First-principles data

Formula; Symmetry; Case; Method; Remark; Result
silver tetracyanoborate (AgBC₄N₄); P4̄3m, #215; Al incorporated on the B sublattice, site fraction 1/4; LDA; doubtful: it includes the strain energy of another functional's geometry; substitution energy 0.54 eV
ZrTi3Co2Ni2Ge4; Pm; -; r2SCAN; -; calculated bandgap 0.00 eV